orthorhombic CaGaZn (No. 62) was studied in r2SCAN, where its bulk modulus B equals 55 GPa.